kesterite Cu2ZnSnSe4 (space group I-4), Fe on Sn's site by r2SCAN with HSE06 band edges (remark: further charges may be stable) => unpaired electron count at charge -1 5
tetragonal Mg$_4$SSe$_2$Te (space group P$\bar{4}$m2), substitutional Tm impurity at the Mg site, at (x, y, z) = (0, 0.5, 0.61), Wyckoff 2g by r2SCAN+rVV10 with HSE06 band edges (remark: further charges may be stable) => ZPL position for hole capture by a center of charge 0 2.28 eV, d$_{FC}$ (hole capture, initial charge state 0) 0.89 eV, average phonon energy ⟨ħω⟩ for hole trapping at a defect of charge 0 28 meV, lower bound on the HR factor for hole capture at charge 0 31.5, classical hole capture barrier from the configuration coordinate diagram (initial charge 0) 0.54 eV, luminescence peak if a centre of charge 0 captures a hole radiatively 1.39 eV
KVO2(SO4)·3H2O (space group P21), (100) surface, ending in O over H, 2 O and S, from the bulk band edges by r2SCAN => ionization potential 7.94 eV
Pb3ZrTi2O9 (space group Pmm2), Zr on Ti's site, in the growth that favours it most by r2SCAN with HSE06 band edges => defect formation energy with E$_F$ halfway between the VBM and CBM 0.15 eV
K2NiF4-type Ca2SiO4 (space group I4/mmm), Ca vacancy by HSE06 (remark: further charges may be stable) => (+/2-) transition level above the valence band 0.85 eV, (+/2-) transition level below the conduction band 5.28 eV
Mn3(AsO4)2 (space group P21/c), (011) surface, ending in half a plane of O over Mn, half a plane of O and As, from the bulk band edges by r2SCAN+U => ionization potential 6.42 eV
CsUVO6 (space group P21/c), (100) surface, ending in Cs over O, from the bulk band edges by r2SCAN => electron affinity (EA) 3.06 eV
ReOF4 (space group C2/c), (001) surface, ending in F (out of ReF2) over O, F, Re, 2 F, F, F, ReF (out of ReF2), F, O, O, F, ReF2, O, F, F, Re, F, 2 F, 2 F, F, Re, F, F, O, ReF2 and F, from the bulk band edges by r2SCAN+rVV10 => ionization potential 6.94 eV
chalcopyrite As$_2$SiZn, substitutional Al impurity at the Si site, at the defect's most favorable μ limit by r2SCAN with HSE06 band edges => defect formation energy with E$_F$ halfway between the VBM and CBM -0.24 eV
calcite-type BO$_3$Sc (space group R$\bar{3}$c), O self-interstitial by HSE06 => (+/0) donor level above the valence band 0.91 eV, (+/0) donor level below the conduction band 5.39 eV, (0/2-) transition level above the valence band 2.72 eV, (0/2-) transition level below the conduction band 3.58 eV
Er3FeSi3 (space group C2/m), (20-1) surface, ending in Er over Er2Si by r2SCAN => out-of-plane displacement of outer erbium atoms (positive away from the slab centre) -0.17 Å
half-Heusler NiSbTb (100) surface, Ni-terminated, with TbSb beneath by r2SCAN => electron work function 3.47 eV
Al2O3, N migration by the vacancy mechanism, corundum, on O's site, paired with a vacancy of O, charge +1 by HSE06 (remark: this method missed its lab check) => E$_{mig}$ for diffusion in three dimensions 2.57 eV
Y3Cu4Si4 (space group Immm), (121) surface, ending in Cu over Si by r2SCAN => surface formation energy 1.39 J m-2
tetragonal Al$_2$GeSe (space group I$\bar{4}$2d), Ge vacancy, at the defect's most favorable μ limit by r2SCAN with HSE06 band edges (remark: further charges may be stable) => defect formation energy with E$_F$ halfway between the VBM and CBM 2.66 eV
hexagonal K$_6$MgO$_4$ (10$\bar{1}$0) surface (space group P6$_3$mc), K-terminated, with 2 K beneath by r2SCAN (remark: The ionisation energy lies outside the usual range, so it may be wrong) => surface formation energy 0.31 J m-2